Simulation summary

* ZnO(11-20) (P6_3mc)/La4Ti3O12(10-14) (R-3) interface: r²SCAN+rVV10 with HSE06 band edges VBM of ZnO relative to La4Ti3O12 0.0138 eV, CBM of ZnO relative to La4Ti3O12 -1.96 eV
* LaOBr(001) (P4/nmm)/CaMg2N2(0001) (P-3m1) interface: r²SCAN+rVV10 with HSE06 band edges VBM of LaOBr relative to CaMg2N2 -4.01 eV, CBM of LaOBr relative to CaMg2N2 -2.29 eV
* KCl(100) (Fm-3m)/P(010) (Cmce) interface: r²SCAN+rVV10 with HSE06 band edges VBM of KCl relative to P -2.90 eV, CBM of KCl relative to P 3.30 eV
* MgBr2(0001) (P-3m1)/Ge(111) (Fd-3m) interface: r²SCAN+rVV10 with HSE06 band edges VBM of MgBr2 relative to Ge -3.42 eV, CBM of MgBr2 relative to Ge 1.37 eV
* NaF(100) (Fm-3m)/PbTiO3(100) (Pm-3m) interface: r²SCAN+rVV10 with HSE06 band edges VBM of NaF relative to PbTiO3 -3.02 eV, CBM of NaF relative to PbTiO3 3.11 eV
* P-3m1 La2O3(0001) on R-3m YOF(0001): r²SCAN+rVV10 with HSE06 band edges VBM of La2O3 relative to YOF -0.312 eV, CBM of La2O3 relative to YOF -1.70 eV
* CaF2(110) (Fm-3m)/HgCdTe2(112) (P-4m2) [zincblende (110)] interface, coincidence cell 2: r²SCAN+rVV10 with HSE06 band edges VBM of CaF2 relative to HgCdTe2 -5.41 eV, CBM of CaF2 relative to HgCdTe2 3.65 eV
* CdF2(111) (Fm-3m)/LiF(100) (Fm-3m) interface: r²SCAN+rVV10 with HSE06 band edges VBM of CdF2 relative to LiF 0.225 eV, CBM of CdF2 relative to LiF -6.40 eV
* CuI(110) (F-43m)/HfO2(110) (Fm-3m) interface: r²SCAN+rVV10 with HSE06 band edges VBM of CuI relative to HfO2 3.46 eV, CBM of CuI relative to HfO2 0.586 eV
* LiF(100) (Fm-3m)/CsH(100) (Fm-3m) interface: r²SCAN+rVV10 with HSE06 band edges VBM of LiF relative to CsH -4.75 eV, CBM of LiF relative to CsH 3.88 eV
* BiVO4(010) (C2/c)/Zr3GeO8(001) (I-42m) interface: r²SCAN+rVV10 with HSE06 band edges VBM of BiVO4 relative to Zr3GeO8 0.805 eV, CBM of BiVO4 relative to Zr3GeO8 -1.77 eV
* BeO(11-20) (P6_3mc)/SrMg2Sb2(10-11) (P-3m1) interface: r²SCAN+rVV10 with HSE06 band edges VBM of BeO relative to SrMg2Sb2 -5.20 eV, CBM of BeO relative to SrMg2Sb2 3.10 eV